First-principles data

AuBe5-type ZrNi5 in F-43m, +1.2% biaxial strain in the (111) plane by PBE -> DOS near E_F (about ±0.2 eV) 1.183 states/eV per atom, spin polarization near the Fermi level -25.12 %, maximum spin magnetic moment on a single atom 0.291 Bohr magnetons, energy relative to the unstrained structure 3.442 meV per atom, average in-plane stress (σ_xx + σ_yy)/2 (tensile > 0) 3.741 GPa
GeNi3RuSi3 in Pm by PW91 -> DOS near E_F (about ±0.2 eV) 0.240 states/eV per atom
WNbS2Se2 in P3m1 by PBE+D3(BJ) -> DOS near E_F (about ±0.2 eV) 0.464 states/eV per atom
Co6TaV in P-6m2, under an applied pressure of 4 GPa by WC+SOC -> DOS near E_F (about ±0.2 eV) 0.897 states/eV per atom